Computed values

- Ru3PtGa4(10-10) surface (No. 166), 4.9 Å film: r2SCAN+D3(BJ) electronic density of states near the Fermi level (within about 0.2 eV) 0.860 states/eV per atom
- MgMoPt6 (P4/mmm): LDA electronic density of states near the Fermi level (within about 0.4 eV) 0.664 states/eV per atom
- BaAl2O4 (barium aluminate) (No. 5): SevenNet-0+D3(BJ) (machine-learned potential) E_f -3.15 eV atom⁻¹; vs measured: BaAl2O4 (P63): formation enthalpy = -2326 kJ/mol
- YFe6Ga6 (Immm), neutral Fe-on-Ga antisite (site 2 of 3), 26-atom cell, from the pure elements: SOGGA (remark: doubtful: it includes the strain energy of another functional's geometry) formation energy 1.19 eV
- ZrCoSi (No. 129): r²SCAN E_f -0.81 eV atom⁻¹
- Y2ZnSn (No. 11): r2SCAN+rVV10 electronic density of states near the Fermi level (within about 0.2 eV) 0.888 states/eV per atom
- WPd7 (No. 139), copper atom occupying a palladium lattice site (Cu_{Pd}) (next to 8 Pd and 4 W), 3.57% Cu: PBEsol electronic density of states near the Fermi level (within about 0.4 eV) 0.837 states/eV per atom
- CoPt2Ni3(010) surface (No. 8), 7.9 Å film: r²SCAN electronic density of states near the Fermi level (within about 0.2 eV) 0.800 states/eV per atom, DOS spin polarization near EF -67.54 %, max. atomic spin moment ms 2.201 μ_B
- Zr3TiMoC4 (No. 8): r²SCAN electronic density of states near the Fermi level (within about 0.4 eV) 0.421 states/eV per atom, ΔH_mix relative to Ti4MoC4 (I4/m) and Zr4MoC4 (I4/m) 34.37 meV/atom
- CuBSe2 (No. 12), iodine atom occupying a selenium lattice site (I_{Se}) (3-fold site), 1 in 16: r²SCAN lattice constant a 10.13 Å, lattice constant b 7.370 Å, unit-cell parameter c 4.083 Å, avg. dopant–NN distance 2.324 Å, ΔV_atom/V_atom 2.069 %
- pyrite iridium oxide, cadmium atom occupying an iridium lattice site (Cd_{Ir}), 25% Cd: r2SCAN+SOC electronic density of states near the Fermi level (within about 0.4 eV) 0.492 states/eV per atom
- ZrMnRh2 (No. 225): r2SCAN+rVV10 electronic density of states near the Fermi level (within about 0.4 eV) 0.365 states/eV per atom, DOS spin polarization near EF 4.04 %, max. atomic spin moment ms 4.184 μ_B
- YWB4(010) surface (No. 55), 5.8 Å film: r2SCAN+D3(BJ) surface energy per unit area 3.02 J/m²
- HfIr2In(100) surface (No. 139), 8.6 Å film: MS-PBEl electronic density of states near the Fermi level (within about 0.2 eV) 0.522 states/eV per atom
- TiMoAl4(001) surface (No. 74), 12.1 Å film: r²SCAN (remark: doubtful: the run may have ended in a false, metastable or unconverged electronic or spin state) DOS spin polarization near EF 2.63 %
- MnCo4Te6 (No. 148): PET-OMat-S (machine-learned potential) (remark: not the ground state) volume per atom 19.7 Å³ per atom